DFT results

compound  case  theory  remark  (0/-1) charge transition level above the VBM of amorphous HfO$_{2}$ [eV]
near-interface oxygen vacancy in a-HfO$_{2}$/a-SiO$_{2}$  0.8 Å into the amorphous SiO2 from interface 1  r²SCAN  one site in one model; one charge is only metastable; the same calculation in HSE06 missed its lab check  5.97